[r2SCAN+U] ErCrO4 [I4_122]: F_vib(50 K) = 69 meV atom⁻¹, F_vib(100 K) = 68 meV atom⁻¹, F_vib(200 K) = 58 meV atom⁻¹, F_vib(298 K) = 40 meV atom⁻¹, F_vib(600 K) = -49 meV atom⁻¹, F_vib(1000 K) = -221 meV atom⁻¹
[r2SCAN+U+rVV10] RbCrCl3 [C2/c]: F_vib(50 K) = 26 meV atom⁻¹, F_vib(100 K) = 20 meV atom⁻¹, F_vib(200 K) = -5 meV atom⁻¹, F_vib(298 K) = -40 meV atom⁻¹, F_vib(600 K) = -193 meV atom⁻¹, F_vib(1000 K) = -454 meV atom⁻¹
[r2SCAN+U] alpha-sodium ferrite: F_vib(50 K) = 61 meV atom⁻¹, F_vib(100 K) = 60 meV atom⁻¹, F_vib(200 K) = 52 meV atom⁻¹, F_vib(298 K) = 37 meV atom⁻¹, F_vib(600 K) = -47 meV atom⁻¹, F_vib(1000 K) = -216 meV atom⁻¹
[r²SCAN] Li5Pt2H9 [I4/mcm]: F_vib(50 K) = 130 meV atom⁻¹, F_vib(100 K) = 128 meV atom⁻¹, F_vib(200 K) = 121 meV atom⁻¹, F_vib(298 K) = 107 meV atom⁻¹, F_vib(600 K) = 40 meV atom⁻¹, F_vib(1000 K) = -96 meV atom⁻¹